First-principles data

Sb substituting for Si at the Σ11 (113)[1-10] symmetric tilt grain boundary in fluorite CoSi2, substituting on the most open Si site, one solute atom per 0.94 nm²
functional: r²SCAN
remark: not checked against measurements
segregation energy from a substitutional site in bulk CoSi2 (negative if bound): -0.51 eV

Ti substituting for Co at the coincidence interface of Si-terminated CoSi2(111) with Ta-terminated WC-type TaN(0001), substituting for Co 1.1 Å from the interface plane, one solute atom per 0.86 nm², matched at 7:12 surface cells, rotated by 10.9°, TaN strained by -2.2% and -2.2%
functional: r²SCAN
remark: not checked against measurements; an idealized interface, with no sites tried inside the TaN; the solute relaxes over 1 Å off that site
segregation energy from a substitutional site in bulk CoSi2 (negative if bound): -0.60 eV